With r²SCAN, we obtain for ordered In0.25Ga0.75Te (space group No. 97) a density of 5.82 g/cm³, an energy relative to competing phases of 158 meV per atom and an energy of cohesion of 2.79 eV/atom.

With r²SCAN, we obtain for Cr2TiSe4 (space group C2/m) an incompressibility of 73 GPa.

With Boltzmann equation in the hybrid HSE06+D3, we obtain for alpha-As2Se3 (temperature: 300) (remark: relaxed again to a volume 9% smaller than its try's) a HSE06-BTE ⟨κl⟩ at room temperature of 2.21 W m⁻¹ K⁻¹, a lowest principal lattice thermal conductivity (LTC) at room temperature from an HSE06 phonon BTE calculation of 0.95 W m⁻¹ K⁻¹, a max-to-min anisotropy ratio of the phonon thermal conductivity at room temperature from HSE06 BTE calculations of 3.71, an avg. phonon linewidth/frequency (300 K, BTE, HSE06) of 0.99 % and a proportion of lattice thermal conductivity due to interband phonon tunnelling at room temperature (Boltzmann transport, HSE06) of 4.04 %. In the lab, As2Se3 (phase not stated) shows a thermal conductivity of 1.4 W/(m K) (298 K).

With HSE06, we obtain for Y3CrO6 (space group R-3) (remark: with a line 87% as strong at 365 cm⁻¹) a wavenumber of the most intense infrared band (HSE06) of 448 cm^-1.